Within r²SCAN, MnAl2As3 in R3m is found to have a heat of formation of -0.41 eV/atom.
Within r2SCAN+U, MnIn2O4 in Fd-3m is found to have a B_0 of 149 GPa.
Within HSE06, Bi8La6O21 in C2/m, monoclinic is found to have a heat of formation of -2.18 eV/atom.
Within r2SCAN+rVV10, a (111) slab of InTlCl2 in P213, cubic is found to have a specific surface energy of 0.28 J/m^2.
Al3Fe3Si2 in P-1, triclinic was studied in r²SCAN, where its shear modulus μ equals 103 GPa and its Young modulus equals 248 GPa.
Sn2Ta7NaC6 in P-3m1, trigonal was studied in r²SCAN, where its mass density equals 12.03 g/cm^3, its energy above the convex hull of competing phases equals 56 meV atom⁻¹, its cohesive energy equals 7.37 eV/atom and its Fermi-level density of states equals 0.36 per eV per atom.
Within r2SCAN+rVV10, Co4LaK2Ge4 in I4/mmm, tetragonal is found to have a heat of formation of -0.25 eV/atom.
CaLiAs in P63mc, hexagonal was studied in r2SCAN+rVV10, where its mass density equals 3.35 g/cm^3, its energy above the convex hull of competing phases equals 18 meV atom⁻¹ and its cohesive energy equals 3.52 eV/atom.
Within r²SCAN, Nb4WC5 in I4/m is found to have a mass density of 9.25 g/cm^3, an energy above the convex hull of competing phases of 90 meV atom⁻¹, a cohesive energy of 7.64 eV/atom and a Fermi-level density of states of 0.37 per eV per atom.
A (11-20) slab of RhAlLa2O6 in R-3, rhombohedral was studied in r²SCAN, where its ionization potential equals 5.23 eV.
Within r²SCAN, Ga2Zn2Sr3As2O5 in I4/mmm, tetragonal is found to have a magnetic moment per atom of 0.00 μ_B/atom.
GdLuO3 in Pnma was studied in r²SCAN, where its mean atomic volume equals 13.7 A^3/atom.
Within r²SCAN, Al3YC3 in P63/mmc, hexagonal is found to have a heat of formation of -0.43 eV/atom.
Al4AuAg5Si4O18 in I41/amd, tetragonal was studied in r²SCAN, where its mean atomic volume equals 17.7 A^3/atom.
Within HSE06+TS (on r2SCAN+D4's structures), rhombohedral Sb2Te3 in R-3m (scheme: MBD-FI, parts: layers) is found to have a HSE06 exfoliation energy E_exf with TS dispersion correction of 16.9 meV/Å².
Within optB86b-vdW, Cs2La2AsS2 in R-3m is found to have a heat of formation of -1.58 eV/atom.